First-principles data

At the r²SCAN level, Br on O's site in HfO2 (P42/nmc) (remark: this charge state isn't settled) shows a nearest-neighbour Br–Hf distance, charge state -1 of 2.53 Å, a Br displacement from the ideal lattice site, charge state -1 of 0.41 Å, a nearest-neighbour Br–Hf distance, charge state -2 of 2.50 Å and a Br displacement from the ideal lattice site, charge state -2 of 0.45 Å.